First-principles data

[r²SCAN] Bi₄O₃(BO₃)₂ [P2₁/c]: depth of the self-trapped hole's level = 1.55 eV, hole self-trapping energy = 0.613 eV
[r²SCAN] pyrochlore Tm₂Ti₂O₇: depth of the self-trapped hole's level = 1.56 eV, hole self-trapping energy = 0.428 eV
[r²SCAN] Rb₂CuTaS₄ (rubidium copper tantalum sulfide) [Fddd]: depth of the self-trapped hole's level = 0.61 eV, hole self-trapping energy = 0.19 eV
[r²SCAN] langasite-type La₃Ga₅HfO₁₄: depth of the self-trapped hole's level = 2.17 eV, hole self-trapping energy = 0.82 eV, depth of the level of a hole self-trapped on O = 2.17 eV
[r2SCAN+rVV10] Rb₃NbSe₄ (rubidium niobium selenide) [Pnma]: depth of the self-trapped hole's level = 0.32 eV, hole self-trapping energy = 0.079 eV
[r²SCAN] monoclinic LiYO₂: depth of the self-trapped hole's level = 1.72 eV, hole self-trapping energy = 0.52 eV, depth of the level of a hole self-trapped on O = 1.72 eV
[r²SCAN] CaCO₃ [P1̄]: depth of the self-trapped hole's level = 2.46 eV, hole self-trapping energy = 1.086 eV
[r2SCAN+rVV10] rhombohedral LaOF [R3̄m]: depth of the self-trapped hole's level = 1.97 eV, hole self-trapping energy = 0.56 eV
[r²SCAN] Bi3SbO7 [P-1]: depth of the self-trapped hole's level = 1.18 eV, hole self-trapping energy = 0.48 eV
[r²SCAN] Ca₂Ni₃O₈ (calcium nickel oxide) [C2/m]: depth of the self-trapped hole's level = 0.19 eV, hole self-trapping energy = 0.05 eV
[r²SCAN] KBiP₂S₆ [P2₁]: depth of the self-trapped hole's level = 1.52 eV, hole self-trapping energy = 0.47 eV
[r²SCAN] RbTlSiS₃ [C2/m]: depth of the self-trapped hole's level = 1.25 eV, hole self-trapping energy = 0.387 eV